Within r2SCAN+rVV10, the reaction Sn(C2H5)* + F* + Zn(C2H5)2(g) → Sn(C2H5)2* + ZnF(C2H5)(g) at a top Sn atom (originally bonded to 5 O and 1 F) on fluorinated rutile SnO2(110), with 9.3 F per nm² (1.29 nm² cell) (remark: not checked against measurements; a state may be metastable; sensitive to the slab's thickness) is found to have a reaction energy for uptake of the ligand of 2.14 eV.

The reaction Zr(tfac)3* + F* + Htfac(g) → Zr(tfac)4* + HF(g) (tfac = trifluoroacetylacetonate) at a top Zr atom (originally bonded to 6 F; already out on the surface, 6.4 Å from its lattice site) on fluorinated monoclinic ZrO2(-111), with 18.0 F per nm² (in a rebuilt form of the surface, 1.33 nm² cell) was studied in rev-vdW-DF2//r2SCAN+rVV10 (remark: not checked against measurements; a state may be metastable; crowded by its periodic images; includes a rearrangement of the surface; the surface has many rebuilt forms, and lower ones may exist; the surface is metastable, as it has a lower form), where its reaction energy for uptake of the ligand equals 0.41 eV.

Within rev-vdW-DF2//r2SCAN+rVV10, the reaction Ca(CO)* + CO(g) → Ca(CO)2* at a top Ca atom (originally bonded to 7 F) on (111) facet of CaF2 (1.52 nm² slab cell) (remark: not checked against measurements; a state may be metastable) is found to have a reaction energy for uptake of the ligand of 2.59 eV.

Within RPBE//r2SCAN+rVV10, the reaction AlBr2* + F* + HBr(g) → AlBr3* + HF(g) at a top Al atom (originally bonded to 6 F) on 6-fold site of α-AlF3(01-12) (1.92 nm² slab cell) (remark: not checked against measurements; a state may be metastable) is found to have a reaction energy for uptake of the ligand of 1.52 eV.

Within rev-vdW-DF2//r2SCAN+rVV10, the reaction Ga* + en(g) → Ga(en)* (en = ethylenediamine) at a top Ga atom (originally bonded to 3 F and 2 O) on fluorinated β-Ga2O3(010), with 11.6 F per nm² (1.37 nm² cell) (remark: not checked against measurements; the surface is metastable, as it has a lower form) is found to have a reaction energy for uptake of the ligand of -3.06 eV.

The reaction Zr* + TMEDA(g) → Zr(TMEDA)* (TMEDA = tetramethylethylenediamine) at a top Zr atom (originally bonded to 6 F) on amorphous ZrF4 (1.39 nm² cell) was studied in ωB97M-V//r2SCAN+rVV10 (remark: not checked against measurements; one site of one small amorphous model), where its reaction energy for uptake of the ligand equals -2.70 eV.

The reaction Sr* + PEt3(g) → Sr(PEt3)* at a top Sr atom (originally bonded to 7 F) on SrF2(111) (1.29 nm² cell) was studied in rev-vdW-DF2//r2SCAN+rVV10 (remark: not checked against measurements), where its reaction energy for uptake of the ligand equals -0.64 eV.

The reaction Hf(CH3)3* + F* + CH4(g) → Hf(CH3)4* + HF(g) at a top Hf atom (originally bonded to 6 F) on HfF4(-111) (1.78 nm² cell) was studied in HSE06-D3(BJ)//r2SCAN+rVV10 (remark: not checked against measurements), where its reaction energy for uptake of the ligand equals 3.07 eV.

Within rev-vdW-DF2//r2SCAN+rVV10, the reaction SnH2* + F* + H2(g) → SnH3* + HF(g) at a top Sn atom (originally bonded to 6 F) on SnF4(001) (1.65 nm² cell) (remark: not checked against measurements; a state may be metastable) is found to have a reaction energy for uptake of the ligand of 0.95 eV.

The reaction MgCl2(N2H4)* + N2H4(g) → MgCl2(N2H4)2* at a top Mg atom (originally bonded to 5 O) on bare (100) facet of MgO (1.41 nm² slab cell) was studied in RPBE//r2SCAN+rVV10 (remark: not checked against measurements; a state may be metastable), where its reaction energy for uptake of the ligand equals -0.37 eV.

Within rev-vdW-DF2//r2SCAN+rVV10, the reaction Cu(NMe2)* + Cl* + HNMe2(g) → Cu(NMe2)2* + HCl(g) at a top Cu atom (originally bonded to 4 Cl) on (001) facet of CuCl2 (1.67 nm² slab cell) (remark: not checked against measurements; a lower magnetic state may exist; a state may be metastable; another spin state is close in energy; its electronic state is in doubt) is found to have a reaction energy for uptake of the ligand of 0.67 eV.

The reaction Cr* + F* + Sn(acac)2(g) → Cr(acac)* + SnF(acac)(g) at a top Cr atom (originally bonded to 5 F) on CrF3(01-12) (5-fold-coordinated site) (1.27 nm² slab cell) was studied in r2SCAN+rVV10 (remark: not checked against measurements), where its reaction energy for uptake of the ligand equals -1.79 eV.

The reaction InI2* + F* + SiI4(g) → InI3* + SiFI3(g) at a top In atom (originally bonded to 3 O and 3 F) on bixbyite-structure In2O3(111) fluorinated to 3.4 F per nm² (1.78 nm² slab cell) was studied in HSE06-D3(BJ)//r2SCAN+rVV10 (remark: not checked against measurements; a state may be metastable), where its reaction energy for uptake of the ligand equals -1.10 eV.

Within rev-vdW-DF2//r2SCAN+rVV10, the reaction Cu* + en(g) → Cu(en)* (en = ethylenediamine) at a top Cu atom (originally bonded to 3 Cl) on CuCl(110) (1.60 nm² cell) (remark: not checked against measurements; the whole slab distorted, so it may not be the real surface) is found to have a reaction energy for uptake of the ligand of -1.67 eV.

The reaction Al* + F* + H(Me2amd)(g) → Al(Me2amd)* + HF(g) (Me2amd = N,N'-dimethylacetamidinate) at a top Al atom (originally bonded to 3 F and 3 O) on fluorinated α-Al2O3(0001), θ(F) = 10.2 nm⁻² (for a reconstructed variant of the surface, lateral cell area 1.37 nm²) was studied in RPBE//r2SCAN+rVV10 (remark: not checked against measurements; the surface has many rebuilt forms, and lower ones may exist), where its reaction energy for uptake of the ligand equals -0.63 eV.

The reaction Cd* + F* + C2H6(g) → Cd(C2H5)* + HF(g) at a top Cd atom (originally bonded to 7 F) on CdF2(111) (1.50 nm² cell) was studied in HSE06-D3(BJ)//r2SCAN+rVV10 (remark: not checked against measurements; a state may be metastable), where its reaction energy for uptake of the ligand equals 1.95 eV.